rev-vdW-DF2 predicts that H2(ads) → 2 H(ads) on Ir(211) with 9.1 preadsorbed O atoms per nm² (supercell area of 1.09 nm²) (remark: the layer has a lower arrangement that the search missed; the search may have missed a lower arrangement of the layer; the saddle is mainly another motion than the bond's breaking) has a length of the breaking H-H bond at the TS of 0.77 Å, an imaginary frequency of the transition state (magnitude, rigid slab) of 187 cm⁻¹, a q_ads(TS), net Bader charge of 0.04 e and a zero-point energy correction to the forward activation energy of 0.00 eV.
r2SCAN+rVV10 gives a C atom (in C5H10O2; bonded to 2 O and C, and to C of the surface) of reacted tBuCOOH (turned into C6H13O2 (with CH3 from the slab, on Si)) on amorphous SiO2 with 2.1 OSiMe3 and 2.1 OH per nm² (coverage 0.69 per nm²) (remark: one small patch, and a learned potential made the glass; the surface is metastable, as it has a lower form; other products may be lower) a distance from C to its nearest bonded O neighbour of 1.41 Å, a longest C–O bond length of 1.42 Å, a C-C bond distance of 1.55 Å, a d(C–C) to the surface of 1.52 Å and a height along the surface normal, measured from the adsorbate-free slab's topmost heavy atom of -0.2 Å.